First-principles data

PET-OMat-S+D3(BJ) (machine-learned potential) run on MgCd2SeSTe in Cm, +3% biaxial strain in the (001) plane finished: lowest zone-center optical phonon frequency (negative if imaginary) = 45.41 1/cm
MACE-MPA-0 (machine-learned potential) run on Hf4Mo in I4/m finished: lowest zone-center optical phonon frequency (negative if imaginary) = 51.24 1/cm
DFT (PBEsol) run on LaCuN in P42/mmc finished: lowest zone-center optical phonon frequency (negative if imaginary) = 55.08 1/cm
DFT (PBEsol) run on Ni3Pb in P63/mmc finished: lowest zone-center optical phonon frequency (negative if imaginary) = 80.58 1/cm